Simulation summary

HSE06 predicts that the (110) face of YIrGe [Pnma] (5.4 Å thin film) (remark: doubtful: it includes the strain energy of another functional's geometry) has a surface energy per unit area of 1.82 J m-2.
LDA gives the (11-20) face of ZnSn2Bi [R3m] (6.5 Å thin film) (remark: doubtful: it includes the strain energy of another functional's geometry) a surface energy per unit area of 0.56 J m-2.
HSE12s gives the (100) surface of SrMgPdGe2 [I-4m2] (4.3 Å film) (remark: doubtful: it includes the strain energy of another functional's geometry) a surface energy per unit area of 0.88 J m-2.
PBEsol predicts that the (101) face of Mn2FeB2 [P4/mbm] (5.1 Å thin film) has a surface energy per unit area of 3.51 J m-2.